First-principles data

Calculations on a B atom (in B2H5; bonded to 4 H and B) of the adsorbed product of the step B2H6 → H* + B2H5* (B2H6 dissociates at its B-H bond) on pristine Cu(111) (coverage = 1.14/nm2) with PBEsol ΔSCF on r2SCAN+rVV10 geometries (remark: its lab check passed, but had no case like this; the product may have lower forms) yield a core-level B 1s binding energy (from the Fermi level, calibrated to one measured line) of 188.97 eV.
With r2SCAN ΔSCF on r2SCAN+rVV10 geometries, we obtain for a B atom (in BCl2; bonded to 2 Cl, and to O of the surface) of reacted BCl3 (split into BCl2HO (with OH from the slab, with no bond to the surface) and Cl (on Ge)) on Ge(100)-(2×1), with one OH and one H on each dimer, and every OH on the same side of the row (coverage 0.78 per nm²) (remark: its lab check passed, but had no case like this; other products may be lower; less sure, as electrons probably drifted into a level that the hole pulls down) a core-level B 1s binding energy (from the vacuum level of the adsorbate-free surface, calibrated to one measured line) of 197.47 eV.